According to DFT (r2SCAN), an O atom (bonded to 1 In and 2 Ga at 1.86 to 2.16 Å) in amorphous InGaZnO4 (a-InGaZnO4) (defect-free quenched configuration #3) (remark: such values missed their lab check; a learned potential made the glass) has a ¹⁷O C_Q of 5.50 MHz and an asymmetry η_Q of the quadrupole coupling tensor of 0.50.